DFT results

compound & system & method & remark & result \\
\hline
initially bare amorphous HfO$_2$ surface at an adsorbed HCl coverage of 10.0 nm⁻² & reaction HCl(g) → HCl(surface, split or whole), surface unit cell of 1.20 nm² & r2SCAN+rVV10 & not checked against measurements; a rebuilt layer, which a real surface needn't reach; one patch of a glass that a learned potential made & avg. reaction energy, zero to current coverage -1.18 eV; mean ΔE$_{rxn}$ from 7.5 nm⁻² up to this coverage -0.62 eV \\
Al(111) slab, initially bare, with Br surface coverage of 3.6 atoms per square nanometre & reaction HBr(g) → Br(surface) + 1/2 H2(g), surface unit cell of 0.83 nm² & rev-vdW-DF2//r2SCAN+rVV10 & r2SCAN+rVV10 missed its lab check & avg. reaction energy, zero to current coverage -1.31 eV \\
Si(111), H-capped at every top Si atom, with Br in place of 0.9 H per nm² & reaction H(surface) + HBr(g) → Br(surface) + H2(g), surface unit cell of 1.15 nm² & rev-vdW-DF2//r2SCAN+rVV10 & r2SCAN+rVV10 missed its lab check on metals & avg. reaction energy, zero to current coverage -0.96 eV \\